Simulation summary

Task: estimate the r²SCAN result for Sc₃CoCu₂ (Cmmm).
Answer: magnetic moment 0.04 μ_B/atom

Q: What does GGA-PBEsol give for a (110) film of Fe₄IrAl₅ (~8 Å thick)?
A: The magnetic moment is 0.54 μ_B/atom.

Q: What does HISS give for a (101)-oriented surface of Fe₄Rh₅Cu (P4/mmm) (film 11.7 angstroms in thickness)?
A: The magnetic moment is 1.92 μ_B/atom.

Task: estimate the PBEsol+SOC result for a (100)-oriented surface of CaCo₂P₂ (P4/nmm) (film 3.8 angstroms in thickness).
Answer: magnetic moment 0.19 μ_B/atom

Task: estimate the HSE result for Co₃Si (Cmcm) (remark: doubtful: the cells may be in different spin or electronic states, so their differences needn't come from the stated change).
Answer: magnetic moment 1.05 μ_B/atom

Task: estimate the GGA-PBEsol result for Li₂MgCoF₆ (R3).
Answer: magnetic moment 0.30 μ_B/atom

Q: What does HISS give for a (110)-oriented surface of CoNi₄ (I4/m) (film 7.8 angstroms in thickness) (remark: doubtful: the cells may be in different spin or electronic states, so their differences needn't come from the stated change)?
A: The magnetic moment is 1.15 μ_B/atom.

Q: What does r2SCAN+rVV10 give for a (010)-oriented surface of Sr₂FeTaO₆ (P2₁/c) (film 5.6 angstroms in thickness) (remark: not the ground state)?
A: The magnetic moment is 0.50 μ_B/atom.

Task: estimate the DFT-LDA result for a (100)-oriented surface of UPd₂Ge₂ (I4/mmm) (film 4.1 angstroms in thickness) (remark: not the ground state).
Answer: magnetic moment 0.50 μ_B/atom

Task: estimate the r²SCAN result for Hf2CrN3 (Immm).
Answer: magnetic moment 0.43 μ_B/atom

Q: What does GGA-PBEsol give for RuCo₃NiAg₃ (P1)?
A: The magnetic moment is 0.75 μ_B/atom.

Task: estimate the HSE result for Fe₃CoPt₄ (P4/mmm).
Answer: magnetic moment 1.68 μ_B/atom

Q: What does GGA-PBEsol give for YFe₄Si₂ (P4₂/mnm)?
A: The magnetic moment is 0.49 μ_B/atom.

Q: What does SOGGA give for a sheet of CrGaSe₃ (Cmc2₁) (1 ML)?
A: The magnetic moment is 0.60 μ_B/atom.

Task: estimate the GGA-PBEsol result for a (001) film of RuIr3Co (about 10 Å thick (on the ordered crystal's own axes), with Rh for the outermost Ir).
Answer: magnetic moment 0.25 μ_B/atom

Task: estimate the EV93 result for HfZrRuCo (F4̄3m).
Answer: magnetic moment 0.25 μ_B/atom

Task: estimate the BLYP+SOC result for the (110) surface of Fe2CoPd3 (P4/mmm) (3.7 Å film).
Answer: magnetic moment 1.55 μ_B/atom

Task: estimate the HSE result for a (110)-oriented surface of Mn₂CoSb (F4̄3m) (film 6.3 angstroms in thickness).
Answer: magnetic moment 2.50 μ_B/atom

Task: estimate the r²SCAN result for a (100)-oriented surface of FePd₃ (I4/mmm) (film 3.8 angstroms in thickness).
Answer: magnetic moment 1.15 μ_B/atom

Task: estimate the r²SCAN result for a (100)-oriented surface of HfFe₄Ge₂ (P4₂/mnm) (film 6.9 angstroms in thickness).
Answer: magnetic moment 1.57 μ_B/atom

Task: estimate the MS-PBEl result for a (001) film of ZrIr₂Si (thickness: approx. 10 Å, indexing: ordered cell, substitution: Co for outermost Ir).
Answer: magnetic moment 0.18 μ_B/atom

Q: What does r²SCAN give for a (100)-oriented surface of KGdPdO₃ (C2/m) (film 12.5 angstroms in thickness)?
A: The magnetic moment is 1.17 μ_B/atom.

Task: estimate the LDA+U result for SrCaNi4F12 (C2/m).
Answer: magnetic moment 0.44 μ_B/atom

Task: estimate the DFT-LDA result for Fe₄Al₃Si (P4/mmm).
Answer: magnetic moment 0.17 μ_B/atom

Task: estimate the DFT-LDA result for Rh₂NiAl (Fm3̄m).
Answer: magnetic moment 0.36 μ_B/atom

Q: What does GGA-PBEsol give for a (010)-oriented surface of CsVSSe₂ (P1̄) (film 13.1 angstroms in thickness)?
A: The magnetic moment is 0.00 μ_B/atom.

Task: estimate the MVS result for the (110) surface of CoB (Pnma) (3.9 Å film).
Answer: magnetic moment 0.34 μ_B/atom

Task: estimate the HISS result for a (110)-oriented surface of HfV₂O₆ (C2/m) (film 9.7 angstroms in thickness).
Answer: magnetic moment 0.22 μ_B/atom

Task: estimate the r2SCAN+rVV10 result for Fe₂NiTe₂ (Ibam).
Answer: magnetic moment 1.42 μ_B/atom

Task: estimate the r²SCAN result for a (101)-oriented surface of MnNi₂ (I4₁/amd) (film 10.4 angstroms in thickness).
Answer: magnetic moment 1.73 μ_B/atom

Q: What does r2SCAN+rVV10 give for a (110)-oriented surface of manganese aluminum (Pm3̄m) (film 14.4 angstroms in thickness)?
A: The magnetic moment is 1.68 μ_B/atom.

Q: What does HSE12s give for a (001)-oriented surface of VGe₂O₆ (C2/c) (film 5.2 angstroms in thickness)?
A: The magnetic moment is 0.11 μ_B/atom.